Calculated properties

* CH<sub>3</sub>Br on Mo(321): rev-vdW-DF2 (remark: this method missed its lab check on binding energies) ΔG<sub>ads</sub> (harmonic approximation, 200 °C, 10 Pa) 0.06 eV, ΔG<sub>ads</sub> (harmonic approximation, 300 °C, 10 Pa) 0.27 eV, ΔG<sub>ads</sub> (harmonic approximation, 400 °C, 10 Pa) 0.48 eV